First-principles data

Crystal, System, Functional, Remark, "Segregation energy at the most stable site, relative to the most stable site in bulk Cu (negative = bound) [eV]"
Ti-doped Σ13 (510)[001] symmetric tilt GB in fcc Cu, solute concentration per unit boundary area: 1.02 nm⁻², DFT-r2SCAN, this method missed its lab check, -0.86